Simulation summary

LDA (VWN) run on Ti₄Si₃C in Pm3̄m, No. 221 (remark: doubtful: it includes the strain energy of another functional's geometry) finished: ΔH_mix relative to TiC (Fm3̄m) and TiSi (Fm3̄m) = 300.9 meV atom⁻¹